Computed values

compound & symmetry & system & method & remark & result \\
\hline
MgSe$_{4}$Zn$_{3}$ & #215 & Ta interstitial, ordered alloy & r²SCAN & - & distance from the Ta atom to its nearest neighbour, Se (charge +5) 2.40 Å; distance from the Ta atom to its nearest neighbour, Se (charge +4) 2.46 Å; distance from the Ta atom to its nearest neighbour, Se (charge +3) 2.67 Å; distance from the Ta atom to its nearest neighbour, Zn (charge +2) 2.74 Å; distance from the Ta atom to its nearest neighbour, Zn (charge +1) 2.51 Å; distance from the Ta atom to its nearest neighbour, Se (charge -1) 2.59 Å \\
rhombohedral Bi2Se3 & R-3m & Ta on Bi's site & HSE & - & distance from the Ta atom to its nearest neighbour, Se (charge +2) 2.53 Å; displacement of the Ta atom from the lattice site (charge +2) 0.14 Å \\
antimonselite (Sb$_{2}$Se$_{3}$) & - & Ta interstitial & DD-RSH-CAM & this charge state isn't settled & distance from the Ta atom to its nearest neighbour, Se (charge +5) 2.39 Å; distance from the Ta atom to its nearest neighbour, Se (charge -1) 2.36 Å \\